GGA-PBEsol predicts that monolayer CuInP2S6 in the CuInP2S6-type structure (Pup state at a biaxial strain of +2%, relaxed from a polar geometry) (remark: not checked against measurements) has a lattice constant of 6.169 Å, a thickness between its outer atomic planes of 3.33 Å, an out-of-plane 2D polarization (positive upward) of 3.850 pC/m, an electrostatic potential step (vacuum above minus below) of 0.434 V and a mean in-plane 2D stress (positive if tensile) of 1.59 N/m.
optB86b-vdW predicts that an antiparallel bilayer of PtSe2 on GaSe sliding from AbbA BaC to AbbA CbA stacking (stacking sequence read from the bottom up, capital letters denote anions, lattice-matched by strain) (remark: not checked against measurements) has a lattice constant of 3.741 Å, a change in the electrostatic potential step (vacuum above minus below) of -91.6 mV and a switchable 2D polarization (half the magnitude of the change in the vertical dipole per area) of 0.405 pC/m.
optB86b-vdW predicts that an AbA-BcB-CaC-stacked MoSe2/WSe2/MoSe2 heterotrilayer (bottom layer first) (stacking sequence read from the bottom up, capital letters denote anions, lattice-matched by strain) (remark: not checked against measurements) has a lattice constant of 3.293 Å, an interlayer binding energy (per interface) of 24.79 meV/Å², an electrostatic potential step (vacuum above minus below) of -102.3 mV and an out-of-plane 2D polarization (positive upward) of -0.906 pC/m.
r²SCAN+rVV10 predicts that a two-quintuple-layer α-In2Se3 slab (tetrahedral sides adjoining the van der Waals gap) during interlayer slip from AcBbA-BcCaB to AcBbA-CaAbC (at 2 GPa vertical pressure, sites listed from the bottom up, capitals for anions) (remark: not checked against measurements; a layer's own planes slip at some shifts, so it may keep its form only by symmetry) has a lattice constant (fixed at the lone layer's) of 4.028 Å, a change in the electrostatic potential step (vacuum above minus below) of 8.4 mV and a switchable 2D polarization (half the magnitude of the change in the vertical dipole per area) of 0.037 pC/m.